Simulation summary

When CO on non-crystalline SiO2 with 2.1 O–SiMe3 and 2.1 OH per nm² (coverage 0.69 per nm², reacted: C2H3O (with CH3 from the surface, on Si)) is calculated with RPBE-D3//r2SCAN+rVV10 (remark: not checked against measurements; one small patch, and a learned potential made the glass; the surface is metastable, as it has a lower form; other products may be lower), the energy change on reactive adsorption of the gas-phase molecule (negative if exothermic) is -0.15 eV.
When wurtzite AlN with In on 33.3% of the cation sites ((0001) film at +1% biaxial strain, one quasi-random Al32In16N48 cell) is calculated with r2SCAN+rVV10, the density (ρ) is 4.842 g/cc, the effective polar phonon frequency perpendicular to c is 572 cm^-1 and the effective polar phonon frequency along the c axis is 535 cm^-1.
When the reaction of Si(OH)2F–OSiH3 (model compound for SiO2) with HF and the H3O⁺ ion that cleaves the Si–O linkage in water (3 additional explicit water molecules, 1 M preassociated etchant, associative pathway) is calculated with DLPNO-CCSD(T)/CBS//B3LYP-D4 plus ωB97M-V/SMD solvation (remark: this method missed its lab check; in ωB97M-V/SMD it lies below a neighboring minimum, so is no barrier from that side), the G(TS2) − G(separated reactants) for H transfer at 25 °C is 34.3 kJ/mol.
We ran transition-state theory on rev-vdW-DF2//r2SCAN+rVV10 on the reaction phenol → OPh* + H* (by O-H scission) on a-Al2O3 with a surface OH coverage of 7.2 per nm² (10 Pa gas pressure, 1.11 nm² cell) (remark: this method missed its lab check on sticking probabilities; a lower path may exist; includes a surface proton's move; one patch of a glass that a learned potential made; the slab has a lower form; with estimated vibrations) and found that its log10 k_fwd (k_fwd in s⁻¹, adsorbed reactant) at 250 °C is 6.1.
We ran r2SCAN+rVV10 on a slab model of the orthorhombic Pca21 Hf0.5Zr0.5O2 (111) surface (free-standing, 5 cation layers) (c is the polar axis, cation planes alternate between Hf and Zr, per 1×2 cell of 91 Å²: 1 × F⁻ addition on the positive surface, 1 × O-to-F exchange on the negative surface) (remark: not checked against measurements; the k-mesh can miss a band edge) and found that its electron affinity of the P+ face measured from the bulk E_C is 2.62 eV and its electron affinity χ of the negatively poled surface, referenced to the bulk conduction band minimum is 3.19 eV.
When AlN [P63mc] (wurtzite structure, in shear on (11-22) along [-1-123], other stresses relaxed) is calculated with DFT (r2SCAN), the ΔV/V_0 at shear strain γ = 1.4% is 0.0 %, the ΔV/V_0 at shear strain γ = 3.5% is 0.1 %, the ΔV/V_0 at shear strain γ = 7% is 0.1 %, the ΔV/V_0 at shear strain γ = 10.5% is 0.1 %, the ΔV/V_0 at shear strain γ = 14% is -0.1 % and the ΔV/V_0 at shear strain γ = 17.5% is -0.4 %.
When Ruddlesden-Popper Sr4Ti3O10 ((001) film at -0.5% biaxial strain, space group Cmce, the ideal Ruddlesden-Popper cell's axes a ≤ b) is calculated with r2SCAN+rVV10 (remark: this method missed its lab check; r2SCAN+rVV10 missed a lab check of how strain shifts anatase's soft mode), the frequency of the a-polarised soft phonon is 82 cm^-1, the soft TO mode frequency for E ∥ b is 82 cm^-1, the soft-mode frequency (E ∥ c) is 185 cm^-1, the soft-mode share of the a-axis lattice permittivity is 0.11, the relative weight of the soft mode in the phonon part of the permittivity (E ∥ b) is 0.11 and the relative contribution of the soft mode to the lattice dielectric constant along c is 0.30.
When Co impurity at the coincidence-matched Ru(0001)/bilayer-graphene heterointerface (interfacial area of 0.82 nm² per solute, 13:16 surface-cell matching, rotated 13.9°, strains of -1% and -1% applied to the graphene) is calculated with rev-vdW-DF2 (remark: the same calculation in r2SCAN missed its lab check; an idealized interface, with no sites tried inside the graphene), the per-solute change in Griffith work of fracture with the solute retained on the graphene surface (Rice-Wang theory, negative if embrittling) is 4.27 eV.
When N on O's site in amorphous In-Ga-Zn oxide (In:Ga:Zn = 1:2:1) (mean over 3 sites with 3 Ga + 1 Zn around the defect's anion, Fermi level at the conduction band minimum, against ½N2 and ½O2) is calculated with hybrid DFT (HSE06) (remark: a learned potential made the glass; not checked against measurements, and a related check on crystals missed), the charged-state formation energy (q = -1) is 3.57 eV.
We ran PBE0-D3(BJ)/SMD//B3LYP-D4 with no outer waters on the aqueous conversion of [Sc(HPO4)(H2O)5]⁺ (pentagonal bipyramidal, singlet, ligand bound by 2 phosphoryl O, protonated at phosphoryl O) to [Sc(HPO4)(H2O)6]⁺ (capped trigonal prismatic, singlet, ligand bound by 1 phosphoryl O, protonated at phosphoryl O) (balanced by liquid water; ligand, in any protonation state: phosphate) (remark: not checked against measurements) and found that its ΔG° at 25 °C is 7.6 kJ/mol.
We ran r2SCAN+rVV10 on CH2F2/m-ZrO2(-111) (clean surface) (undissociated, 0.75 molecules/nm²) and found that its shortest bond from adsorbate F to surface Zr is 2.51 angstrom, its largest change in C-F bond length on adsorption is 0.026 angstrom and its largest change in C-H bond length on adsorption is -0.005 angstrom.
When the dication [Sn(NH3)4]²⁺ in water (disphenoidal, singlet) is calculated with ωB97M-V/SMD//B3LYP-D4 with 12 explicit outer waters, the sum of IAO charges on the outer-shell water molecules is 0.21 e.